Calculated properties

## Be2OF2 (#36)
r2SCAN+rVV10 results
calculated density: 2.83 g/cm3
E_coh: 5.76 eV atom⁻¹

## 2H-NbS2 (P63/mmc)
r2SCAN+rVV10 results
calculated density: 4.44 g/cm3
electronic DOS g(EF): 0.47 per eV per atom
observed: density 4.41 g/cm³ (hexagonal)

## HoLuSc2O6 (Amm2)
optB86b-vdW results
calculated density: 7.50 g/cm3

## Ag2Ba2Se3 (#166)
PBE results
calculated density: 5.78 g/cm3
formation energy with respect to competing phases: 5 meV per atom
E_coh: 3.62 eV atom⁻¹